DFT results

At the r²SCAN+rVV10 level, t-BaTiO3(001) (space group P4mm) between TiN(001) electrodes in short circuit (17 cation planes thick, ending in BaO, rock-salt TiN strained to fit the film, abrupt single-domain model, planes counted from the interface that the polarization points away from) (remark: not checked against measurements; the electrode is strained by up to 6.1%) shows an out-of-plane polar cation-anion offset in cation plane 1 of 0.61 Å, an out-of-plane polar cation-anion offset in cation plane 2 of 0.27 Å, an out-of-plane polar cation-anion offset in cation plane 3 of 0.23 Å, an out-of-plane polar cation-anion offset in cation plane 4 of 0.21 Å, an out-of-plane polar cation-anion offset in cation plane 5 of 0.17 Å and an out-of-plane polar cation-anion offset in cation plane 6 of 0.17 Å.
At the r²SCAN+rVV10 level, a short-circuited Cu(001)/PbZr0.5Ti0.5O3(001)/Cu(001) capacitor with a tetragonal P4mm film (17 cation planes thick, ending in PbO, ordered alloy, fcc Cu strained to fit the film, single domain, planes counted from the interface that the polarization points away from) (remark: not checked against measurements; an interface reacted) shows an out-of-plane polar cation-anion offset in cation plane 1 of 0.90 Å, an out-of-plane polar cation-anion offset in cation plane 2 of 0.38 Å, an out-of-plane polar cation-anion offset in cation plane 3 of 0.47 Å, an out-of-plane polar cation-anion offset in cation plane 4 of 0.35 Å, an out-of-plane polar cation-anion offset in cation plane 5 of 0.48 Å and an out-of-plane polar cation-anion offset in cation plane 6 of 0.36 Å.
At the r²SCAN+rVV10 level, a shorted capacitor of wurtzite AlN (0001) between O-ended IrO2(100) electrodes (8 cation planes thick, rutile IrO2 strained to fit the film, single domain, planes counted from the interface that the polarization points away from) (remark: not checked against measurements; an electrode reconstructed; an interface reacted) shows an out-of-plane polar cation-anion offset in cation plane 1 of 0.89 Å, an out-of-plane polar cation-anion offset in cation plane 2 of 0.58 Å, an out-of-plane polar cation-anion offset in cation plane 3 of 0.58 Å, an out-of-plane polar cation-anion offset in cation plane 4 of 0.58 Å, an out-of-plane polar cation-anion offset in cation plane 5 of 0.58 Å and an out-of-plane polar cation-anion offset in cation plane 6 of 0.58 Å.
At the r²SCAN+rVV10 level, (0001)-oriented wurtzite AlN between short-circuited (110)-oriented NiAl electrodes (8 cation planes thick, CsCl-type NiAl strained to fit the film, abrupt single-domain model, planes counted from the interface that the polarization points away from) (remark: not checked against measurements; the electrode is strained by up to 6.0%) shows an out-of-plane polar cation-anion offset in cation plane 1 of 0.58 Å, an out-of-plane polar cation-anion offset in cation plane 2 of 0.59 Å, an out-of-plane polar cation-anion offset in cation plane 3 of 0.59 Å, an out-of-plane polar cation-anion offset in cation plane 4 of 0.59 Å, an out-of-plane polar cation-anion offset in cation plane 5 of 0.59 Å and an out-of-plane polar cation-anion offset in cation plane 6 of 0.59 Å.
According to r²SCAN+rVV10, a tetragonal P4mm PbTiO3(001) slab between two Ni-terminated NiAl(001) contacts held at the same potential (17 cation planes thick, ending in TiO2, CsCl-type NiAl strained to fit the film, abrupt single-domain model, planes counted from the interface that the polarization points away from) (remark: not checked against measurements) has an out-of-plane polar cation-anion offset in cation plane 1 of 0.28 Å, an out-of-plane polar cation-anion offset in cation plane 2 of 0.31 Å, an out-of-plane polar cation-anion offset in cation plane 3 of 0.27 Å, an out-of-plane polar cation-anion offset in cation plane 4 of 0.34 Å, an out-of-plane polar cation-anion offset in cation plane 5 of 0.27 Å and an out-of-plane polar cation-anion offset in cation plane 6 of 0.34 Å.
According to r²SCAN+rVV10, the short-circuited Mo/o-Hf0.5Zr0.5O2/Mo heterostructure (polar Pca2_1 phase, all layers (111)-oriented) (6 cation planes thick, ordered alloy, bcc Mo strained to fit the film, abrupt single-domain model, polarization counted from cubic fluorite, planes counted from the interface that the polarization points away from) (remark: not checked against measurements; the electrode is strained by up to 7.2%) has an out-of-plane polar cation-anion offset in cation plane 1 of 0.18 Å, an out-of-plane polar cation-anion offset in cation plane 2 of 0.19 Å, an out-of-plane polar cation-anion offset in cation plane 3 of 0.19 Å, an out-of-plane polar cation-anion offset in cation plane 4 of 0.19 Å, an out-of-plane polar cation-anion offset in cation plane 5 of 0.19 Å and an out-of-plane polar cation-anion offset in cation plane 6 of 0.25 Å.
At the r²SCAN+rVV10 level, t-PbTiO3(001) (space group P4mm) between TiN(001) electrodes in short circuit (17 cation planes thick, ending in TiO2, rock-salt TiN strained to fit the film, abrupt single-domain model, planes counted from the interface that the polarization points away from) (remark: not checked against measurements; the electrode is strained by up to 8.1%) shows an out-of-plane polar cation-anion offset in cation plane 1 of 0.35 Å, an out-of-plane polar cation-anion offset in cation plane 2 of 0.43 Å, an out-of-plane polar cation-anion offset in cation plane 3 of 0.33 Å, an out-of-plane polar cation-anion offset in cation plane 4 of 0.44 Å, an out-of-plane polar cation-anion offset in cation plane 5 of 0.32 Å and an out-of-plane polar cation-anion offset in cation plane 6 of 0.43 Å.
According to r²SCAN+rVV10, a short-circuited Al(001)/KNbO3(001)/Al(001) capacitor with a tetragonal P4mm film (16 cation planes thick, ending in NbO2 below and KO above, fcc Al strained to fit the film, abrupt single-domain model, polarized toward the top interface, planes counted from the interface that the polarization points away from) (remark: not checked against measurements; an electrode reconstructed) has an out-of-plane polar cation-anion offset in cation plane 1 of 0.27 Å, an out-of-plane polar cation-anion offset in cation plane 2 of 0.19 Å, an out-of-plane polar cation-anion offset in cation plane 3 of 0.20 Å, an out-of-plane polar cation-anion offset in cation plane 4 of 0.12 Å, an out-of-plane polar cation-anion offset in cation plane 5 of 0.17 Å and an out-of-plane polar cation-anion offset in cation plane 6 of 0.09 Å.
At the r²SCAN+rVV10 level, a wurtzite-type ZnO(0001) capacitor with Si-terminated CoSi2(111) electrodes at zero bias (8 cation planes thick, fluorite-type CoSi2 strained to fit the film, abrupt single-domain model, planes counted from the interface that the polarization points away from) (remark: not checked against measurements; an electrode reconstructed) shows an out-of-plane polar cation-anion offset in cation plane 1 of 0.69 Å, an out-of-plane polar cation-anion offset in cation plane 2 of 0.68 Å, an out-of-plane polar cation-anion offset in cation plane 3 of 0.66 Å, an out-of-plane polar cation-anion offset in cation plane 4 of 0.65 Å, an out-of-plane polar cation-anion offset in cation plane 5 of 0.64 Å and an out-of-plane polar cation-anion offset in cation plane 6 of 0.64 Å.
At the r²SCAN+rVV10 level, a wurtzite ZnO(0001) capacitor with short-circuited Pd(111) electrodes (8 cation planes thick, fcc Pd strained to fit the film, abrupt single-domain model, planes counted from the interface that the polarization points away from) (remark: not checked against measurements) shows an out-of-plane polar cation-anion offset in cation plane 1 of 0.59 Å, an out-of-plane polar cation-anion offset in cation plane 2 of 0.63 Å, an out-of-plane polar cation-anion offset in cation plane 3 of 0.63 Å, an out-of-plane polar cation-anion offset in cation plane 4 of 0.63 Å, an out-of-plane polar cation-anion offset in cation plane 5 of 0.63 Å and an out-of-plane polar cation-anion offset in cation plane 6 of 0.63 Å.
At the r²SCAN+rVV10 level, a wurtzite Al0.67Sc0.33N(0001) capacitor with short-circuited Al(111) electrodes (8 cation planes thick, ordered alloy with zigzag chains of the rarer cation, fcc Al strained to fit the film, abrupt single-domain model, with 1 N added for each outermost cation at its top interface, polarized toward the top interface, planes counted from the interface that the polarization points away from) (remark: not checked against measurements; an electrode reconstructed) shows an out-of-plane polar cation-anion offset in cation plane 1 of 0.46 Å, an out-of-plane polar cation-anion offset in cation plane 2 of 0.48 Å, an out-of-plane polar cation-anion offset in cation plane 3 of 0.49 Å, an out-of-plane polar cation-anion offset in cation plane 4 of 0.48 Å, an out-of-plane polar cation-anion offset in cation plane 5 of 0.48 Å and an out-of-plane polar cation-anion offset in cation plane 6 of 0.48 Å.
At the r²SCAN+rVV10 level, a short-circuited metal-ferroelectric-metal capacitor of P4mm PbTiO3(001) with SrO-terminated SrRuO3(001) as the metal (17 cation planes thick, ending in TiO2, cubic perovskite SrRuO3 strained to fit the film, abrupt single-domain model, with Al in place of all the outermost cations at its top interface, polarized toward the top interface, planes counted from the interface that the polarization points away from) (remark: not checked against measurements) shows an out-of-plane polar cation-anion offset in cation plane 1 of 0.31 Å, an out-of-plane polar cation-anion offset in cation plane 2 of 0.36 Å, an out-of-plane polar cation-anion offset in cation plane 3 of 0.29 Å, an out-of-plane polar cation-anion offset in cation plane 4 of 0.37 Å, an out-of-plane polar cation-anion offset in cation plane 5 of 0.29 Å and an out-of-plane polar cation-anion offset in cation plane 6 of 0.37 Å.
At the r²SCAN+rVV10 level, a short-circuited Ag(001)/KNbO3(001)/Ag(001) capacitor with a tetragonal P4mm film (17 cation planes thick, ending in KO, fcc Ag strained to fit the film, abrupt single-domain model, planes counted from the interface that the polarization points away from) (remark: not checked against measurements) shows an out-of-plane polar cation-anion offset in cation plane 1 of 0.26 Å, an out-of-plane polar cation-anion offset in cation plane 2 of 0.04 Å, an out-of-plane polar cation-anion offset in cation plane 3 of 0.07 Å, an out-of-plane polar cation-anion offset in cation plane 4 of 0.08 Å, an out-of-plane polar cation-anion offset in cation plane 5 of 0.04 Å and an out-of-plane polar cation-anion offset in cation plane 6 of 0.08 Å.
At the r²SCAN+rVV10 level, a shorted capacitor of wurtzite Al0.67Sc0.33N (0001) between Mo(110) electrodes (8 cation planes thick, ordered alloy with zigzag chains of the rarer cation, bcc Mo strained to fit the film, abrupt single-domain model, with 1 N added for each outermost cation at its top interface, polarized away from the top interface, planes counted from the interface that the polarization points away from) (remark: not checked against measurements; an electrode reconstructed) shows an out-of-plane polar cation-anion offset in cation plane 1 of 0.43 Å, an out-of-plane polar cation-anion offset in cation plane 2 of 0.48 Å, an out-of-plane polar cation-anion offset in cation plane 3 of 0.48 Å, an out-of-plane polar cation-anion offset in cation plane 4 of 0.48 Å, an out-of-plane polar cation-anion offset in cation plane 5 of 0.48 Å and an out-of-plane polar cation-anion offset in cation plane 6 of 0.48 Å.
According to r²SCAN+rVV10, the short-circuited Ru(0001)/Pca2_1-Hf0.5Zr0.5O2(111)/Ru(0001) heterostructure (6 cation planes thick, ordered alloy, hcp Ru strained to fit the film, abrupt single-domain model, polarization counted from cubic fluorite, polarized from bottom to top, with one O vacancy just above cation plane 4 from the bottom (by its place in the cubic fluorite), on a site that is fourfold in the bulk, one per 45 Å², neutral cell, planes counted from the interface that the polarization points away from) (remark: not checked against measurements) has an out-of-plane polar cation-anion offset in cation plane 1 of 0.15 Å, an out-of-plane polar cation-anion offset in cation plane 2 of 0.18 Å, an out-of-plane polar cation-anion offset in cation plane 3 of 0.18 Å, an out-of-plane polar cation-anion offset in cation plane 4 of 0.18 Å, an out-of-plane polar cation-anion offset in cation plane 5 of 0.20 Å and an out-of-plane polar cation-anion offset in cation plane 6 of 0.25 Å.
At the r²SCAN+rVV10 level, the MoN(0001)/w-Ga0.67Sc0.33N(0001)/MoN(0001) junction in short circuit with N termination of both electrodes (8 cation planes thick, ordered alloy with zigzag chains of the rarer cation, NiAs-type MoN strained to fit the film, abrupt single-domain model, planes counted from the interface that the polarization points away from) (remark: not checked against measurements; an electrode reconstructed) shows an out-of-plane polar cation-anion offset in cation plane 1 of 0.50 Å, an out-of-plane polar cation-anion offset in cation plane 2 of 0.56 Å, an out-of-plane polar cation-anion offset in cation plane 3 of 0.58 Å, an out-of-plane polar cation-anion offset in cation plane 4 of 0.58 Å, an out-of-plane polar cation-anion offset in cation plane 5 of 0.57 Å and an out-of-plane polar cation-anion offset in cation plane 6 of 0.56 Å.
At the r²SCAN+rVV10 level, a short-circuited Pt(001)/PbTiO3(001)/Pt(001) capacitor with a tetragonal P4mm film (17 cation planes thick, ending in TiO2, fcc Pt strained to fit the film, abrupt single-domain model, with Zr in place of all the outermost cations at its top interface, polarized away from the top interface, planes counted from the interface that the polarization points away from) (remark: not checked against measurements) shows an out-of-plane polar cation-anion offset in cation plane 1 of 0.58 Å, an out-of-plane polar cation-anion offset in cation plane 2 of 0.49 Å, an out-of-plane polar cation-anion offset in cation plane 3 of 0.33 Å, an out-of-plane polar cation-anion offset in cation plane 4 of 0.49 Å, an out-of-plane polar cation-anion offset in cation plane 5 of 0.34 Å and an out-of-plane polar cation-anion offset in cation plane 6 of 0.48 Å.
According to r²SCAN+rVV10, a wurtzite-type Al0.67Sc0.33N(0001) capacitor with Ti-terminated TiN(111) electrodes at zero bias (8 cation planes thick, ordered alloy with zigzag chains of the rarer cation, at -1% biaxial strain, rock-salt TiN strained to fit the film, abrupt single-domain model, planes counted from the interface that the polarization points away from) (remark: not checked against measurements; the electrode is strained by up to 6.5%) has an out-of-plane polar cation-anion offset in cation plane 1 of 0.66 Å, an out-of-plane polar cation-anion offset in cation plane 2 of 0.55 Å, an out-of-plane polar cation-anion offset in cation plane 3 of 0.56 Å, an out-of-plane polar cation-anion offset in cation plane 4 of 0.57 Å, an out-of-plane polar cation-anion offset in cation plane 5 of 0.57 Å and an out-of-plane polar cation-anion offset in cation plane 6 of 0.57 Å.
According to r²SCAN+rVV10, the short-circuited Pt/o-ZrO2/Pt heterostructure (polar Pca2_1 phase, all layers (111)-oriented) (6 cation planes thick, fcc Pt strained to fit the film, abrupt single-domain model, polarization counted from cubic fluorite, planes counted from the interface that the polarization points away from) (remark: not checked against measurements) has an out-of-plane polar cation-anion offset in cation plane 1 of 0.12 Å, an out-of-plane polar cation-anion offset in cation plane 2 of 0.17 Å, an out-of-plane polar cation-anion offset in cation plane 3 of 0.16 Å, an out-of-plane polar cation-anion offset in cation plane 4 of 0.17 Å, an out-of-plane polar cation-anion offset in cation plane 5 of 0.16 Å and an out-of-plane polar cation-anion offset in cation plane 6 of 0.23 Å.
At the r²SCAN+rVV10 level, a shorted capacitor of tetragonal (P4mm) BaTiO3 (001) between Ir(001) electrodes (16 cation planes thick, ending in TiO2 below and BaO above, fcc Ir strained to fit the film, abrupt single-domain model, polarized away from the top interface, planes counted from the interface that the polarization points away from) (remark: not checked against measurements) shows an out-of-plane polar cation-anion offset in cation plane 1 of 0.41 Å, an out-of-plane polar cation-anion offset in cation plane 2 of 0.11 Å, an out-of-plane polar cation-anion offset in cation plane 3 of 0.13 Å, an out-of-plane polar cation-anion offset in cation plane 4 of 0.13 Å, an out-of-plane polar cation-anion offset in cation plane 5 of 0.11 Å and an out-of-plane polar cation-anion offset in cation plane 6 of 0.13 Å.
At the r²SCAN+rVV10 level, a wurtzite-type GaN(0001) capacitor with O-terminated RuO2(101) electrodes at zero bias (8 cation planes thick, rutile RuO2 strained to fit the film, single domain, planes counted from the interface that the polarization points away from) (remark: not checked against measurements; the electrode is strained by up to 5.2%; an electrode reconstructed; an interface reacted) shows an out-of-plane polar cation-anion offset in cation plane 1 of 1.04 Å, an out-of-plane polar cation-anion offset in cation plane 2 of 0.62 Å, an out-of-plane polar cation-anion offset in cation plane 3 of 0.62 Å, an out-of-plane polar cation-anion offset in cation plane 4 of 0.62 Å, an out-of-plane polar cation-anion offset in cation plane 5 of 0.62 Å and an out-of-plane polar cation-anion offset in cation plane 6 of 0.62 Å.
At the r²SCAN+rVV10 level, a wurtzite-type Al0.67Sc0.33N(0001) capacitor with Si-terminated CoSi2(111) electrodes at zero bias (8 cation planes thick, ordered alloy with zigzag chains of the rarer cation, fluorite-type CoSi2 strained to fit the film, abrupt single-domain model, polarized from bottom to top, with one N moved from the film's outermost layer into the electrode at the top interface, one per 83 Å², neutral cell, planes counted from the interface that the polarization points away from) (remark: not checked against measurements; an electrode reconstructed) shows an out-of-plane polar cation-anion offset in cation plane 1 of 0.48 Å, an out-of-plane polar cation-anion offset in cation plane 2 of 0.52 Å, an out-of-plane polar cation-anion offset in cation plane 3 of 0.51 Å, an out-of-plane polar cation-anion offset in cation plane 4 of 0.51 Å, an out-of-plane polar cation-anion offset in cation plane 5 of 0.51 Å and an out-of-plane polar cation-anion offset in cation plane 6 of 0.50 Å.
According to r²SCAN+rVV10, t-KNbO3(001) (space group P4mm) between VN(001) electrodes in short circuit (17 cation planes thick, ending in KO, rock-salt VN strained to fit the film, abrupt single-domain model, polarity named as it started, planes counted from the interface that the polarization points away from) (remark: not checked against measurements; the film lost most of its polarization as it relaxed) has an out-of-plane polar cation-anion offset in cation plane 1 of 0.50 Å, an out-of-plane polar cation-anion offset in cation plane 2 of 0.24 Å, an out-of-plane polar cation-anion offset in cation plane 3 of 0.15 Å, an out-of-plane polar cation-anion offset in cation plane 4 of 0.19 Å, an out-of-plane polar cation-anion offset in cation plane 5 of 0.10 Å and an out-of-plane polar cation-anion offset in cation plane 6 of 0.14 Å.
At the r²SCAN+rVV10 level, a wurtzite AlN(0001) capacitor with short-circuited Mo(111) electrodes (8 cation planes thick, bcc Mo strained to fit the film, abrupt single-domain model, planes counted from the interface that the polarization points away from) (remark: not checked against measurements; an electrode reconstructed) shows an out-of-plane polar cation-anion offset in cation plane 1 of 0.58 Å, an out-of-plane polar cation-anion offset in cation plane 2 of 0.58 Å, an out-of-plane polar cation-anion offset in cation plane 3 of 0.59 Å, an out-of-plane polar cation-anion offset in cation plane 4 of 0.59 Å, an out-of-plane polar cation-anion offset in cation plane 5 of 0.59 Å and an out-of-plane polar cation-anion offset in cation plane 6 of 0.59 Å.
At the r²SCAN+rVV10 level, a shorted capacitor of wurtzite AlN (0001) between Cr(110) electrodes (8 cation planes thick, bcc Cr strained to fit the film, abrupt single-domain model, planes counted from the interface that the polarization points away from) (remark: not checked against measurements) shows an out-of-plane polar cation-anion offset in cation plane 1 of 0.60 Å, an out-of-plane polar cation-anion offset in cation plane 2 of 0.60 Å, an out-of-plane polar cation-anion offset in cation plane 3 of 0.60 Å, an out-of-plane polar cation-anion offset in cation plane 4 of 0.60 Å, an out-of-plane polar cation-anion offset in cation plane 5 of 0.60 Å and an out-of-plane polar cation-anion offset in cation plane 6 of 0.60 Å.
At the r²SCAN+rVV10 level, a wurtzite-type Al0.67Sc0.33N(0001) capacitor with Rh-terminated RhAl(001) electrodes at zero bias (8 cation planes thick, ordered alloy with zigzag chains of the rarer cation, CsCl-type RhAl strained to fit the film, abrupt single-domain model, planes counted from the interface that the polarization points away from) (remark: not checked against measurements; the electrode is strained by up to 5.3%) shows an out-of-plane polar cation-anion offset in cation plane 1 of 0.43 Å, an out-of-plane polar cation-anion offset in cation plane 2 of 0.47 Å, an out-of-plane polar cation-anion offset in cation plane 3 of 0.47 Å, an out-of-plane polar cation-anion offset in cation plane 4 of 0.47 Å, an out-of-plane polar cation-anion offset in cation plane 5 of 0.47 Å and an out-of-plane polar cation-anion offset in cation plane 6 of 0.47 Å.
According to r²SCAN+rVV10, a shorted capacitor of tetragonal (P4mm) KNbO3 (001) between VO2-ended SrVO3(001) electrodes (17 cation planes thick, ending in KO, cubic perovskite SrVO3 strained to fit the film, abrupt single-domain model, planes counted from the interface that the polarization points away from) (remark: not checked against measurements) has an out-of-plane polar cation-anion offset in cation plane 1 of 0.08 Å, an out-of-plane polar cation-anion offset in cation plane 2 of 0.15 Å, an out-of-plane polar cation-anion offset in cation plane 3 of 0.10 Å, an out-of-plane polar cation-anion offset in cation plane 4 of 0.15 Å, an out-of-plane polar cation-anion offset in cation plane 5 of 0.10 Å and an out-of-plane polar cation-anion offset in cation plane 6 of 0.15 Å.
According to r²SCAN+rVV10, a shorted capacitor of tetragonal (P4mm) BaTiO3 (001) between Ru-ended RuAl(001) electrodes (16 cation planes thick, ending in TiO2 below and BaO above, CsCl-type RuAl strained to fit the film, abrupt single-domain model, polarized away from the top interface, planes counted from the interface that the polarization points away from) (remark: not checked against measurements; the electrode is strained by up to 5.9%) has an out-of-plane polar cation-anion offset in cation plane 1 of 0.34 Å, an out-of-plane polar cation-anion offset in cation plane 2 of 0.12 Å, an out-of-plane polar cation-anion offset in cation plane 3 of 0.14 Å, an out-of-plane polar cation-anion offset in cation plane 4 of 0.14 Å, an out-of-plane polar cation-anion offset in cation plane 5 of 0.12 Å and an out-of-plane polar cation-anion offset in cation plane 6 of 0.14 Å.
At the r²SCAN+rVV10 level, a short-circuited SrMoO3(001)/wurtzite AlN(0001)/SrMoO3(001) capacitor with MoO2-terminated electrodes (8 cation planes thick, cubic perovskite SrMoO3 strained to fit the film, single domain, planes counted from the interface that the polarization points away from) (remark: not checked against measurements; an electrode reconstructed; an interface reacted) shows an out-of-plane polar cation-anion offset in cation plane 1 of 0.78 Å, an out-of-plane polar cation-anion offset in cation plane 2 of 0.56 Å, an out-of-plane polar cation-anion offset in cation plane 3 of 0.56 Å, an out-of-plane polar cation-anion offset in cation plane 4 of 0.57 Å, an out-of-plane polar cation-anion offset in cation plane 5 of 0.57 Å and an out-of-plane polar cation-anion offset in cation plane 6 of 0.57 Å.
According to r²SCAN+rVV10, a wurtzite-type Zn0.67Mg0.33O(0001) capacitor with Nb-terminated NbN(111) electrodes at zero bias (8 cation planes thick, ordered alloy with zigzag chains of the rarer cation, rock-salt NbN strained to fit the film, single domain, planes counted from the interface that the polarization points away from) (remark: not checked against measurements; an interface reacted) has an out-of-plane polar cation-anion offset in cation plane 1 of 0.83 Å, an out-of-plane polar cation-anion offset in cation plane 2 of 0.59 Å, an out-of-plane polar cation-anion offset in cation plane 3 of 0.59 Å, an out-of-plane polar cation-anion offset in cation plane 4 of 0.59 Å, an out-of-plane polar cation-anion offset in cation plane 5 of 0.59 Å and an out-of-plane polar cation-anion offset in cation plane 6 of 0.57 Å.
At the r²SCAN+rVV10 level, the TiB2(0001)/w-Al0.75Sc0.25N(0001)/TiB2(0001) junction in short circuit with Ti termination of both electrodes (8 cation planes thick, ordered alloy with zigzag chains of the rarer cation, AlB2-type TiB2 strained to fit the film, abrupt single-domain model, planes counted from the interface that the polarization points away from) (remark: not checked against measurements; the electrode is strained by up to 6.8%) shows an out-of-plane polar cation-anion offset in cation plane 1 of 0.56 Å, an out-of-plane polar cation-anion offset in cation plane 2 of 0.56 Å, an out-of-plane polar cation-anion offset in cation plane 3 of 0.56 Å, an out-of-plane polar cation-anion offset in cation plane 4 of 0.56 Å, an out-of-plane polar cation-anion offset in cation plane 5 of 0.56 Å and an out-of-plane polar cation-anion offset in cation plane 6 of 0.56 Å.
At the r²SCAN+rVV10 level, a shorted capacitor of wurtzite Al0.67Sc0.33N (0001) on Pt(111) and under Al(111) (8 cation planes thick, ordered alloy with zigzag chains of the rarer cation, fcc Pt and fcc Al strained to fit the film, abrupt single-domain model, polarized away from the top interface, planes counted from the interface that the polarization points away from) (remark: not checked against measurements; an electrode reconstructed) shows an out-of-plane polar cation-anion offset in cation plane 1 of 0.52 Å, an out-of-plane polar cation-anion offset in cation plane 2 of 0.54 Å, an out-of-plane polar cation-anion offset in cation plane 3 of 0.55 Å, an out-of-plane polar cation-anion offset in cation plane 4 of 0.54 Å, an out-of-plane polar cation-anion offset in cation plane 5 of 0.54 Å and an out-of-plane polar cation-anion offset in cation plane 6 of 0.54 Å.